Computed values

Crystal; Symmetry; System; Method; Remark; Result
SrHfV2O8; C2/m; uniaxial strain ∥ [001]: -1.5%; DFT-PBEsol; -; "lowest optical phonon at the zone centre (negative if imaginary) 44.00 cm⁻¹; mean electronic relative permittivity 3.896; long-wavelength refractive index (mean over directions) 1.974"
HfAu4Si; Cmmm; -; DFT-HSE06; -; formation energy -0.17 eV per atom
MgSnPAs; R3m; -; DFT-HSE06; without LO-TO splitting; highest zone-center phonon frequency 382 cm⁻¹
RbRhTe2; R-3m; -; DFT-r2SCAN; -; formation energy -0.72 eV per atom
BaSrLa2Ag8; Immm; -; DFT-PBEsol; -; elastic Debye temperature 168.5 K
In5AlP4Sb2; P3m1; -; DFT (LDA); doubtful: it includes the strain energy of another functional's geometry; formation energy -0.15 eV per atom
CrCdInF6; P312; -; DFT-PBEsol; without LO-TO splitting; highest zone-center phonon frequency 486 cm⁻¹
ZrZn5; P2/m; -; SOGGA; -; volume 15.2 Å³ per atom
MnPtNi4; Cmmm; -; r²SCAN+rVV10; -; "density of states within about 0.2 eV of the Fermi level 0.721 states/eV per atom; spin polarisation near the Fermi level -49.71 %; largest spin moment on one atom 3.794 μB"
WRu2Ni; I4/mmm; -; PBEsol+DMFT; -; calculated band gap 0.00 eV
HgZn4SSe4; R3m; -0.5% biaxial strain in the (10-10) plane; DFT-HSE06; -; volume 23.5 Å³ per atom
BaCaAg4Sn4; Cmmm; -; HSE12s; -; calculated band gap 0.00 eV